Relaxed structures from a DFT study of As on Se's site at the Zn core of the 30° Shockley partial in ZnSe (F-43m)

They can include metastable forms and reference structures, such as a clean host or a free molecule. Learned potentials proposed many of the starting structures, and made any amorphous part.

The defect in the perfect supercell (AsSe287Zn288, net moment 1 μB), relaxed in r2SCAN:
576
Lattice="20.8208 -19.63 0 20.8208 19.63 0 0 0 16.0279" pbc="T T T"
Se 20.824 -17.173 0.001
Zn 23.137 -16.358 0
Se 16.194 -13.902 0.001
Se 23.134 -13.904 0
Zn 18.507 -13.084 0.001
Zn 25.447 -13.087 0
Se 11.567 -10.635 0
Se 18.506 -10.63 0
Se 25.443 -10.634 0
Zn 13.88 -9.815 0
Zn 20.819 -9.813 0
Zn 27.756 -9.816 0.001
Se 13.88 -7.361 0
Se 20.819 -7.359 0
Se 27.751 -7.364 0.003
Zn 9.253 -6.545 0
Zn 16.193 -6.542 0
Zn 23.132 -6.542 0.001
Zn 30.062 -6.536 0.004
Se 9.255 -4.091 0
Se 16.194 -4.088 0
Se 23.136 -4.089 0
Se 30.082 -4.089 0.018
Zn 4.628 -3.273 -0.001
Zn 11.568 -3.272 0
Zn 18.508 -3.27 0
Zn 25.452 -3.274 0
Zn 32.445 -3.329 -0.001
Se 4.629 -0.819 0
Se 11.569 -0.818 0
Se 18.508 -0.816 0
Se 25.452 -0.819 0.002
Se 32.395 -0.839 0.016
Se 39.336 -0.811 0.002
Zn 0.006 0.003 0.001
Zn 6.942 -0.001 0
Zn 13.882 0.002 0
Zn 20.823 0.001 0.001
Zn 27.768 -0.006 0.003
Zn 34.699 0 0
Se 27.764 2.449 0.002
Se 6.942 2.453 0
Se 13.882 2.456 -0.001
Se 20.822 2.455 0
Se 34.703 2.457 0.004
Zn 9.255 3.271 0
Zn 16.194 3.276 -0.001
Zn 23.136 3.272 0.001
Zn 30.08 3.262 0
Zn 37.016 3.274 0.002
Se 9.254 5.725 -0.001
Se 23.135 5.726 0
Se 30.077 5.718 0
Zn 11.567 6.544 -0.001
Zn 25.449 6.542 0.001
Zn 32.388 6.541 0.001
Se 25.448 8.996 -0.001
Zn 27.761 9.812 0
Se 27.761 12.266 -0.001
Se 23.135 15.54 -0.002
Zn 19.665 -16.357 2.003
Se 19.663 -13.903 2.004
Se 26.604 -13.905 2.003
Zn 15.037 -13.085 2.005
Zn 21.977 -13.086 2.004
Se 15.036 -10.632 2.004
Se 21.975 -10.632 2.004
Se 28.916 -10.634 2.003
Zn 10.41 -9.817 2.004
Zn 17.349 -9.813 2.004
Zn 24.288 -9.815 2.004
Zn 31.227 -9.811 2.003
Se 10.41 -7.363 2.003
Se 17.349 -7.359 2.004
Se 24.286 -7.362 2.005
Se 31.229 -7.36 2.002
Zn 12.723 -6.543 2.003
Zn 19.663 -6.541 2.004
Zn 26.599 -6.544 2.006
Zn 33.544 -6.537 1.998
Se 5.785 -4.092 2.003
Se 12.725 -4.089 2.003
Se 19.664 -4.087 2.004
Se 26.6 -4.091 2.008
Se 33.549 -4.089 2.049
Zn 8.098 -3.273 2.003
Zn 15.038 -3.27 2.003
Zn 21.979 -3.27 2.003
Zn 28.916 -3.276 2.008
Zn 35.861 -3.273 1.998
Se 1.161 -0.817 2.004
Se 8.099 -0.819 2.003
Se 15.039 -0.816 2.003
Se 21.979 -0.817 2.004
Se 28.921 -0.821 2.009
Se 35.86 -0.817 2.005
Zn 3.474 0 2.004
Zn 10.412 0 2.003
Zn 17.352 0.003 2.003
Zn 24.294 -0.001 2.005
Zn 31.238 -0.006 2.007
Zn 38.171 0.001 2.003
Se 3.472 2.454 2.004
Se 10.412 2.454 2.003
Se 17.351 2.457 2.002
Se 24.293 2.453 2.005
Se 31.234 2.45 2.007
Se 38.173 2.456 2.004
Zn 5.785 3.271 2.003
Zn 12.725 3.273 2.003
Zn 19.665 3.274 2.003
Zn 26.608 3.269 2.005
Zn 33.546 3.272 2.006
Se 12.724 5.728 2.002
Se 19.664 5.728 2.001
Se 26.605 5.723 2.004
Se 33.545 5.726 2.005
Zn 8.097 6.543 2.003
Zn 21.978 6.545 2.003
Zn 28.92 6.539 2.003
Zn 15.034 6.554 1.996
Se 15.029 9.012 1.989
Se 21.976 8.998 2.001
Se 28.918 8.993 2.003
Zn 17.345 9.826 1.995
Zn 24.291 9.814 2.003
Se 17.338 12.279 1.988
Se 24.29 12.268 2.002
Zn 19.656 13.091 1.996
Zn 26.604 13.084 2.003
Se 19.663 15.544 1.998
Zn 21.977 16.359 2.001
Se 20.822 -17.175 4.007
Zn 23.135 -16.358 4.007
Se 16.194 -13.904 4.008
Se 23.134 -13.904 4.007
Zn 18.507 -13.086 4.007
Zn 25.447 -13.087 4.007
Se 11.566 -10.633 4.008
Se 18.505 -10.632 4.007
Se 25.446 -10.633 4.007
Zn 13.879 -9.814 4.007
Zn 20.819 -9.814 4.007
Zn 27.759 -9.815 4.006
Se 13.88 -7.36 4.007
Se 20.818 -7.36 4.008
Se 27.759 -7.361 4.007
Zn 9.253 -6.545 4.007
Zn 16.193 -6.542 4.007
Zn 23.131 -6.543 4.008
Zn 30.074 -6.543 4.006
Se 9.255 -4.091 4.006
Se 16.194 -4.088 4.007
Se 23.131 -4.089 4.009
Se 30.07 -4.09 4.016
Se 37.02 -4.088 4.004
Zn 4.628 -3.273 4.005
Zn 11.568 -3.272 4.007
Zn 18.508 -3.269 4.007
Zn 25.445 -3.272 4.01
Zn 32.382 -3.267 4.027
Se 4.63 -0.819 4.007
Se 11.569 -0.818 4.006
Se 18.509 -0.815 4.007
Se 25.449 -0.818 4.01
Se 32.388 -0.815 4.018
Se 39.33 -0.816 4.006
Zn 0.002 0.001 4.007
Zn 6.942 -0.001 4.007
Zn 13.882 0.001 4.006
Zn 20.823 0.002 4.008
Zn 27.764 -0.002 4.011
Zn 34.704 -0.002 4.007
Se 6.942 2.453 4.007
Se 13.882 2.456 4.006
Se 20.822 2.456 4.007
Se 27.763 2.452 4.011
Se 34.703 2.454 4.009
Zn 9.255 3.271 4.007
Zn 16.194 3.277 4.003
Zn 23.136 3.272 4.008
Zn 30.076 3.269 4.01
Zn 37.016 3.272 4.008
Se 9.254 5.725 4.006
Se 16.192 5.732 3.999
Se 23.134 5.726 4.007
Se 30.076 5.723 4.009
Zn 11.566 6.545 4.006
Zn 18.506 6.549 4.003
Zn 25.449 6.541 4.008
Zn 32.388 6.543 4.009
Se 11.566 8.997 4.004
Se 18.503 9.003 3.999
Se 25.447 8.995 4.007
Zn 13.879 9.816 4.002
Zn 20.818 9.818 4.003
Zn 27.761 9.811 4.008
Se 13.881 12.267 3.999
Se 20.816 12.271 4
Se 27.761 12.265 4.007
Zn 16.193 13.09 4.001
Zn 23.131 13.086 4.004
Se 23.135 15.54 4.004
Zn 18.511 16.36 4.005
Zn 19.665 -16.358 6.011
Se 19.664 -13.904 6.011
Se 26.604 -13.905 6.01
Zn 15.037 -13.086 6.011
Zn 21.977 -13.086 6.01
Se 15.036 -10.632 6.011
Se 21.976 -10.632 6.01
Se 28.917 -10.633 6.009
Zn 10.409 -9.817 6.011
Zn 17.349 -9.814 6.011
Zn 24.289 -9.815 6.01
Se 10.41 -7.363 6.011
Se 17.348 -7.36 6.011
Se 24.288 -7.361 6.011
Se 31.231 -7.363 6.008
Zn 12.723 -6.543 6.011
Zn 19.661 -6.541 6.011
Zn 26.603 -6.545 6.01
Zn 33.545 -6.546 6.003
Se 5.785 -4.092 6.009
Se 12.724 -4.089 6.01
Se 19.663 -4.087 6.011
Se 26.601 -4.09 6.014
Se 33.551 -4.094 6.012
Zn 8.098 -3.273 6.01
Zn 15.038 -3.27 6.01
Zn 21.977 -3.27 6.013
Zn 28.913 -3.273 6.015
Zn 35.863 -3.271 6.007
Se 1.159 -0.817 6.01
Se 8.099 -0.819 6.01
Se 15.039 -0.816 6.01
Se 21.979 -0.816 6.012
Se 28.919 -0.819 6.017
Se 35.861 -0.818 6.011
Zn 3.472 0 6.01
Zn 10.412 -0.001 6.01
Zn 17.351 0.004 6.01
Zn 24.294 0 6.014
Zn 31.232 0.002 6.018
Zn 38.174 0 6.011
Se 3.471 2.454 6.01
Se 10.412 2.453 6.01
Se 17.35 2.458 6.008
Se 24.293 2.454 6.013
Se 31.233 2.454 6.016
Se 38.172 2.454 6.011
Zn 5.785 3.271 6.01
Zn 12.724 3.272 6.009
Zn 19.664 3.275 6.01
Zn 26.607 3.269 6.015
Zn 33.547 3.271 6.012
Se 12.724 5.725 6.008
Se 19.662 5.73 6.008
Se 26.605 5.723 6.013
Se 33.545 5.725 6.012
Zn 8.096 6.543 6.01
Zn 15.037 6.543 6.006
Zn 21.977 6.545 6.009
Zn 28.92 6.538 6.014
Se 15.038 8.995 6.003
Se 21.974 8.999 6.008
Se 28.918 8.992 6.012
Zn 10.409 9.815 6.008
Zn 17.35 9.817 6.006
Zn 24.289 9.814 6.009
Se 17.351 12.27 6.004
Se 24.288 12.268 6.008
Zn 19.664 13.088 6.007
Zn 26.603 13.084 6.01
Se 19.669 15.541 6.006
Zn 21.981 16.359 6.008
Se 20.822 -17.175 8.014
Zn 23.135 -16.358 8.014
Se 16.193 -13.904 8.014
Se 23.134 -13.904 8.014
Zn 18.507 -13.086 8.014
Zn 25.447 -13.087 8.013
Se 11.566 -10.635 8.015
Se 18.505 -10.632 8.014
Se 25.446 -10.633 8.013
Zn 13.879 -9.815 8.014
Zn 20.819 -9.814 8.013
Zn 27.759 -9.816 8.012
Se 13.879 -7.361 8.014
Se 20.818 -7.36 8.014
Se 27.759 -7.362 8.013
Zn 9.252 -6.545 8.014
Zn 16.192 -6.542 8.014
Zn 23.131 -6.543 8.013
Zn 30.075 -6.547 8.012
Se 9.254 -4.091 8.014
Se 16.194 -4.088 8.014
Se 23.134 -4.089 8.016
Se 30.074 -4.093 8.016
Se 37.024 -4.09 8.006
Zn 4.629 -3.273 8.013
Zn 11.567 -3.272 8.014
Zn 18.507 -3.269 8.015
Zn 25.448 -3.272 8.019
Zn 32.384 -3.272 7.997
Se 4.63 -0.819 8.013
Se 11.569 -0.818 8.014
Se 18.508 -0.815 8.014
Se 25.451 -0.818 8.019
Se 32.392 -0.82 8.02
Se 39.331 -0.817 8.014
Zn 0.002 0.001 8.014
Zn 6.942 -0.001 8.013
Zn 13.882 0.001 8.014
Zn 20.822 0.002 8.015
Zn 27.767 -0.004 8.023
Zn 34.707 -0.003 8.017
Se 27.764 2.45 8.02
Se 6.942 2.453 8.013
Se 13.882 2.454 8.013
Se 20.821 2.457 8.014
Se 34.703 2.452 8.015
Zn 9.255 3.271 8.013
Zn 16.194 3.274 8.013
Zn 23.135 3.272 8.016
Zn 30.079 3.262 8.024
Zn 37.016 3.272 8.014
Se 9.254 5.724 8.013
Se 16.193 5.728 8.012
Se 23.133 5.726 8.014
Se 30.076 5.718 8.019
Zn 11.566 6.543 8.012
Zn 18.506 6.547 8.013
Zn 25.448 6.542 8.016
Zn 32.388 6.541 8.015
Se 11.566 8.996 8.011
Se 18.504 9.001 8.012
Se 25.446 8.996 8.013
Zn 13.881 9.811 8.006
Zn 20.819 9.817 8.012
Zn 27.761 9.812 8.015
Se 13.885 12.261 8.001
Se 20.818 12.27 8.012
Se 27.76 12.266 8.013
Zn 16.196 13.087 8.009
Zn 23.133 13.086 8.013
Se 23.137 15.54 8.012
Zn 18.514 16.359 8.01
Zn 19.665 -16.358 10.018
Se 19.663 -13.904 10.017
Se 26.604 -13.906 10.017
Zn 15.037 -13.087 10.017
Zn 21.976 -13.086 10.017
Se 15.036 -10.633 10.017
Se 21.974 -10.632 10.017
Se 28.915 -10.635 10.016
Zn 10.409 -9.817 10.018
Zn 17.349 -9.814 10.017
Zn 24.288 -9.816 10.016
Se 10.409 -7.363 10.017
Se 17.349 -7.36 10.017
Se 24.285 -7.362 10.016
Se 31.23 -7.363 10.015
Zn 33.55 -6.556 10.003
Zn 12.723 -6.544 10.018
Zn 19.662 -6.541 10.017
Zn 26.598 -6.546 10.014
Se 5.785 -4.091 10.017
Se 12.724 -4.09 10.017
Se 19.664 -4.087 10.018
Se 26.607 -4.092 10.022
Se 33.564 -4.104 9.972
Zn 8.098 -3.273 10.017
Zn 15.037 -3.271 10.018
Zn 21.978 -3.27 10.02
Zn 28.923 -3.279 10.023
Zn 35.876 -3.275 10.016
Se 1.162 -0.817 10.016
Se 8.099 -0.819 10.017
Se 15.038 -0.816 10.017
Se 21.979 -0.816 10.019
Se 28.926 -0.825 10.027
Se 35.862 -0.819 10.019
Zn 3.474 0 10.016
Zn 10.412 -0.001 10.017
Zn 17.351 0.003 10.018
Zn 24.293 0 10.022
Zn 31.245 -0.023 10.035
Zn 38.174 0.001 10.018
Se 31.238 2.436 10.028
Se 3.472 2.454 10.017
Se 10.412 2.453 10.016
Se 17.351 2.457 10.017
Se 24.292 2.454 10.02
Se 38.173 2.455 10.018
Zn 5.785 3.271 10.017
Zn 12.725 3.271 10.016
Zn 19.664 3.275 10.018
Zn 26.606 3.269 10.023
Zn 33.547 3.269 10.019
Se 12.724 5.725 10.015
Se 19.663 5.728 10.016
Se 26.605 5.723 10.019
Se 33.544 5.723 10.018
Zn 8.096 6.542 10.016
Zn 15.036 6.546 10.016
Zn 21.977 6.545 10.017
Zn 28.919 6.538 10.021
Se 15.035 9.001 10.015
Se 21.976 8.999 10.016
Se 28.918 8.993 10.018
Zn 10.407 9.815 10.014
Zn 17.348 9.823 10.016
Zn 24.29 9.815 10.017
Se 17.344 12.275 10.02
Se 24.29 12.268 10.017
Zn 19.659 13.09 10.016
Zn 26.604 13.085 10.017
Se 19.669 15.543 10.014
Zn 21.982 16.359 10.016
Se 20.824 -17.173 12.021
Zn 23.137 -16.358 12.02
Se 16.193 -13.903 12.021
Se 23.133 -13.904 12.02
Zn 18.507 -13.085 12.021
Zn 25.446 -13.088 12.02
Se 11.566 -10.636 12.021
Se 18.506 -10.631 12.021
Se 25.442 -10.635 12.02
Zn 13.879 -9.816 12.021
Zn 20.819 -9.813 12.021
Zn 27.755 -9.819 12.018
Se 13.879 -7.361 12.021
Se 20.819 -7.359 12.021
Se 27.748 -7.366 12.018
Zn 9.253 -6.545 12.021
Zn 16.193 -6.542 12.021
Zn 23.132 -6.542 12.021
Zn 30.059 -6.549 12.015
Se 9.255 -4.091 12.021
Se 16.194 -4.088 12.021
Se 23.137 -4.089 12.023
Se 30.089 -4.099 12.025
Se 37.021 -4.073 12.025
Zn 32.445 -3.355 11.997
Zn 4.628 -3.273 12.021
Zn 11.568 -3.272 12.021
Zn 18.507 -3.27 12.021
Zn 25.452 -3.273 12.027
Se 32.408 -0.865 12.038
Se 4.629 -0.819 12.02
Se 11.569 -0.818 12.021
Se 18.508 -0.816 12.021
Se 25.451 -0.819 12.024
Se 39.337 -0.812 12.019
Zn 0.007 0.003 12.019
Zn 6.942 -0.001 12.02
Zn 13.881 0.001 12.021
Zn 20.822 0.002 12.022
Zn 27.768 -0.006 12.031
Zn 34.707 -0.002 12.027
Se 27.764 2.449 12.025
Se 6.942 2.452 12.02
Se 13.881 2.456 12.02
Se 20.821 2.456 12.021
Se 34.702 2.453 12.021
Zn 9.255 3.27 12.02
Zn 16.194 3.276 12.021
Zn 23.135 3.272 12.023
Zn 30.08 3.261 12.029
Zn 37.016 3.272 12.021
Se 9.253 5.723 12.02
Se 16.193 5.73 12.02
Se 23.134 5.726 12.021
Se 30.076 5.717 12.024
Zn 11.566 6.541 12.018
Zn 18.507 6.548 12.02
Zn 25.448 6.542 12.022
Zn 32.388 6.54 12.022
Se 11.564 8.995 12.017
Se 18.505 9.002 12.019
Se 25.447 8.996 12.021
Zn 13.874 9.822 12.016
Zn 20.819 9.818 12.02
Zn 27.761 9.812 12.021
Se 13.868 12.277 12.02
Se 20.818 12.271 12.02
Se 27.761 12.266 12.021
Zn 16.181 13.108 12.021
Zn 23.132 13.087 12.02
Se 23.136 15.541 12.02
Zn 18.51 16.364 12.016
Zn 19.673 -16.348 14.024
Se 19.667 -13.896 14.025
Se 26.6 -13.91 14.024
Zn 15.037 -13.087 14.025
Zn 21.98 -13.083 14.024
Se 15.036 -10.633 14.025
Se 21.976 -10.63 14.024
Se 28.902 -10.646 14.023
Zn 10.41 -9.817 14.025
Zn 17.349 -9.814 14.024
Zn 24.289 -9.814 14.024
Se 10.41 -7.363 14.024
Se 17.349 -7.36 14.024
Se 24.288 -7.36 14.025
Se 31.185 -7.393 14.023
Zn 12.723 -6.544 14.024
Zn 19.663 -6.542 14.025
Zn 26.602 -6.543 14.026
Zn 33.452 -6.504 13.984
Se 5.785 -4.091 14.024
Se 12.724 -4.089 14.024
Se 19.664 -4.088 14.025
Se 26.614 -4.09 14.027
As 33.555 -4.074 14.045
Zn 8.098 -3.273 14.024
Zn 15.037 -3.27 14.025
Zn 21.979 -3.271 14.025
Zn 28.938 -3.283 14.037
Zn 35.791 -3.223 14.006
Se 1.16 -0.817 14.024
Se 8.099 -0.819 14.024
Se 15.038 -0.816 14.024
Se 21.979 -0.817 14.025
Se 28.927 -0.826 14.03
Se 35.888 -0.775 14.028
Zn 3.473 -0.001 14.024
Zn 10.412 0 14.024
Zn 17.351 0.003 14.025
Zn 24.294 -0.001 14.027
Zn 31.25 -0.026 14.037
Zn 38.196 0.022 14.024
Se 31.238 2.435 14.028
Se 3.471 2.452 14.024
Se 10.412 2.454 14.024
Se 17.351 2.457 14.024
Se 24.292 2.453 14.026
Se 38.182 2.472 14.025
Zn 5.783 3.268 14.024
Zn 12.724 3.273 14.024
Zn 19.665 3.274 14.024
Zn 26.607 3.268 14.027
Zn 33.547 3.268 14.027
Se 12.723 5.728 14.023
Se 19.663 5.728 14.023
Se 26.605 5.723 14.025
Se 33.545 5.723 14.025
Zn 8.091 6.534 14.024
Zn 21.978 6.545 14.024
Zn 28.919 6.538 14.026
Zn 15.034 6.552 14.023
Se 15.032 9.008 14.02
Se 21.976 8.998 14.023
Se 28.918 8.993 14.025
Zn 10.394 9.79 14.021
Zn 17.347 9.826 14.021
Zn 24.29 9.815 14.024
Se 17.343 12.278 14.02
Se 24.29 12.268 14.023
Zn 19.657 13.092 14.022
Zn 26.604 13.085 14.024
Se 19.664 15.545 14.023
Zn 21.977 16.359 14.024
Se 37.006 -4.068 16.01
Se 16.193 5.732 16.024
Zn 18.507 6.549 16.025
Se 11.563 8.999 16.026
Se 18.505 9.002 16.023
Zn 13.868 9.841 16.014
Zn 20.819 9.818 16.025
Se 13.854 12.304 15.995
Se 20.817 12.271 16.024
Zn 16.174 13.112 16.014
Zn 23.132 13.087 16.026
Zn 18.501 16.365 16.023
